Calculated properties

At the r²SCAN+rVV10//rev-vdW-DF2 level, surface-bound SiIN(C(CH₃)(NCH(CH₃)₂))(CH(CH₃)₂) splitting into surface-bound iPr-amd and SiI on NiSi(010) with Ni/Si termination (axes b < a < c) (iPr-amd: N,N'-diisopropylacetamidinate) (remark: not checked against measurements) shows an energy change of the surface reaction, each species adsorbed on its own of -0.85 eV.

According to r²SCAN, (O₂)_i in amorphous In–Ga–Zn–O (In:Ga:Zn = 2:1:3) (remark: a learned potential made the glass; not checked against measurements, and a related check on crystals missed) has a standard deviation over sites beside voids of the effective correlation energy U of 0.29 eV.

At the GGA-PBEsol level, zinc(II) sulfide (ZnS) (P6₃mc) (wurtzite phase) shows a cell parameter a of 3.784 angstrom and a c-axis length of 6.211 angstrom.

According to r²SCAN, Pca2₁ ZrO₂ with Mg on 6.25% and Nb on 12.5% of the cation sites (zero stress, one Zr₂₆Nb₄Mg₂O₆₄ special quasirandom structure (SQS)) (remark: not checked against measurements) has an a-axis lattice constant of 5.275 angstrom, a b-axis length of 5.039 angstrom and a unit-cell parameter c of 5.076 angstrom.

According to LDA on r²SCAN+rVV10 geometries, a t-HfO₂ (101) slab in vacuum (P42/nmc, 5 cation layers) (Miller indices referred to a 3.6 × 3.6 × 5.2 Å cell, 4 HF adsorbed per 45 Å² surface cell on each side) (remark: not checked against measurements; the bare film is only metastable; it may have no barrier to the lower form; only metastable) has a total-energy change on adsorption per HF added to the pristine slab (negative if stabilizing) of -1.833 eV.

At the HSE level, the (Cd_Ga–Sn_Ga) defect complex in hexagonal gallium mononitride (charge +1, spin 1/2, about Cs symmetry, nucleus: Sn with 4 N at 2.02 to 2.05 Å, part of the defect, 5.2 Å from the atom with the most spin) shows a spin-up minus spin-down electron count in the atom's Voronoi cell of 0.001 electrons, a PAW-sphere s spin population of the atom of -0.001 electrons, a local p-channel spin population (PAW-sphere projection) of 0.001 electrons, a Nd↑ − Nd↓ in the atom's PAW sphere of 0.002 electrons and an atomic f spin population ρf (PAW sphere) of 0.001 electrons.

At the HSE06 ΔSCF on r²SCAN geometries level, As on Ge's site next to As on Ge's site in rutile GeO2 (P42/mnm) (charge 0, atom: As with 6 O at 1.94 to 2.14 Å, part of the defect) (remark: such values missed their lab check) shows a ΔEB(As 3d) relative to As_Ge (q = +1) of -2.47 eV.

According to RPBE-D3(0) on r²SCAN+rVV10 geometries, one Br atom on free-standing monolayer h-BN with a four-atom hole (one N and its three neighbours) (at the transition state for passing through) (remark: bonds of the sheet break open; the top is no saddle, but the path's highest minimum) has a total magnetic moment of 1 Bohr magnetons, a largest antiparallel atomic moment, magnitude in the PAW sphere of 0.45 Bohr magnetons and a largest absolute atomic moment inside the PAW augmentation sphere of 0.46 Bohr magnetons.

At the r²SCAN level, the (In_Ge–Hᵢ) defect complex in diamond-cubic germanium (expt. lattice, Q = 0) shows a net atomic charge from Bader analysis for one Ge atom 4.3 Å from the center of the defect of 0.00 e, a ⟨q_Bader⟩ over 2 Ge atoms at 4.4 Å from the defect centre of 0.00 e, a ⟨q_Bader⟩ over 3 Ge atoms at 4.5 Å from the defect centre of 0.00 e and a ⟨q_Bader⟩ over 2 Ge atoms at 4.6 Å from the defect centre of 0.01 e.

According to HSE06 on r²SCAN geometries, an In atom (neighbours O at 2.05, 2.10, 2.13, 2.18 and 2.19 Å; nearest metal Zn at 2.99 Å; 4.66 Å from the defect) at an O vacancy holding one H (charge 0; as H on metal; the missing O was bonded to 2 In and 1 Ga; nearest metals Ga at 1.9 Å, In at 2.3 Å, In at 2.4 Å, In at 2.9 Å and Ga at 3.2 Å) in low-density non-crystalline InGaZnO₄ (mass density 5.24 g/cm³) (remark: a learned potential made the glass; this form is never the stable one in HSE06) has an integrated s spin density within the atom's PAW sphere of 0.004 electrons, a l = 1 projected spin population in the atom's PAW augmentation sphere of 0.001 electrons and an atomic d spin population ρd within the PAW radius of 0.000 electrons.

At the harmonic transition-state theory on optB88-vdW//rev-vdW-DF2 level, the bond scission of adsorbed CHCNH that gives CCNH* and H* on platinum (111) (remark: the same calculation in rev-vdW-DF2 missed its lab check on barriers) shows a log10 of the rate constant of the forward reaction in s⁻¹ at 200 °C of 4.3, a log10 of the rate constant of the forward reaction in s⁻¹ at 300 °C of 5.9, a log10 of the rate constant of the forward reaction in s⁻¹ at 400 °C of 7.0 and a log10 of the site-normalized backward rate constant in s⁻¹ at unit coverages, 300 °C of 6.5.

At the HSE06 on r²SCAN geometries level, an In atom (bonded to 5 O; to 6 O without the defect; 2.63 Å from the defect) at an O vacancy (charge +2; the missing O was bonded to 4 In; nearest metals In at 2.1 Å, In at 2.4 Å, In at 2.6 Å, In at 3.1 Å and In at 3.1 Å) in amorphous oxide of In and Zn in the atomic ratio 5:1 (remark: such values missed their lab check, which had only other elements; a learned potential made the glass) shows a QCC C_Q for In-115 of 179 MHz.

According to DD-r²SCAN + one-dimensional multiphonon theory with HSE06 coupling, Fe on Si's site in 3C-SiC (F-43m) (net spin 4 μB at charge 0 and 5 μB at charge -1) (remark: other routes probably dominate; such values missed their lab check badly, and real capture can be far faster) has a direct NMP electron capture cross section, 300 K, charge state 0 of 2.1e-21 cm².

According to DD-RSH-CAM, a Ba_Sn center in dizinc stannate (Zn₂SnO₄) (P4₁22) (remark: the host's gap may be too wide) has a charge-state transition level (-/0) referenced to the VBM of 2.63 eV, a charge-state transition level (-/0) under the CBM of 2.15 eV, a charge-state transition level (2-/-) referenced to the VBM of 3.03 eV and a charge-state transition level (2-/-) under the CBM of 1.75 eV.

At the CCSD(T)//ωB97X-D3(BJ) level, the gas-phase ligand exchange ZrH3Cl + AlH3 → ZrH4 + AlH2Cl (remark: not checked against measurements) shows a H(products) − H(reactants) at 298 K of 65.3 kJ mol⁻¹.

According to HISS, interstitial hydrogen in amorphous indium–gallium–tin–zinc oxide, In:Ga:Sn:Zn = 2:1:1:2 (EF at the CBM, referenced to ½H₂) (remark: a learned potential made the glass; not checked against measurements; some of its traps are shallow in r2SCAN, and may ionise in a larger cell) has a SD of E_form over sites (charge state -1) of 0.54 eV.